Calculated properties

The band of the bend of CH bonded to two C and Hf (the 2nd highest in wavenumber of 6 such; one mode per cell) at the reacting site before the step O-H* + (O)2Hf(C5H5)(NMe2)* → (O)3Hf(C5H5)* + HNMe2 (earlier: HfCp(NMe2)3 binds at O-H and loses NMe2 as HNMe2, then the grafted group loses NMe2 as HNMe2 to another O-H) on a-SiO2 surface at a coverage of 4.1 OH/nm² (A_cell = 1.5 nm²) was studied in rev-vdW-DF2 (remark: such values missed their lab check in r2SCAN+rVV10; one small patch, and a learned potential made the glass), where its harmonic frequency equals 1244 cm-1.